DFT results

compound	symmetry	system	functional	surface energy per unit area [J m⁻²]
(1 3 -1)-oriented Ge₂AsTe₆ surface	#15	-	r2SCAN+rVV10	0.30
NaY(SeO3)2	Pna21	(120) surface	r2SCAN	0.41